formula, space group, system, functional, result
ordered W₀.₅Mo₀.₅O₃, P4cc, biaxially strained by -0.5% in the (001) plane, DFT (PBE), strain energy per atom 0.332 meV/atom; average in-plane stress (tensile positive) -0.778 GPa
ordered Ba₀.₅Sr₀.₅TiO₃, P4/mmm, under uniaxial strain of -0.75% in the [001] direction, rigid-ion Morse (force field), "strain energy per atom 0.341 meV/atom; uniaxial stress (+ tensile, − compressive) -1.160 GPa"
Ti₄TaNb₂Al₉, Pmmm, biaxially strained by +3% in the (010) plane, PET-OMat-S (machine-learned potential), strain energy per atom 19.88 meV/atom; average in-plane stress (tensile positive) 6.090 GPa
Cs₅RbBr₆, P2/m, under uniaxial strain of -2.4% in the [100] direction, PET-OMAD-S+D3(BJ) (machine-learned potential), "strain energy per atom 1.948 meV/atom; uniaxial stress (+ tensile, − compressive) -0.758 GPa"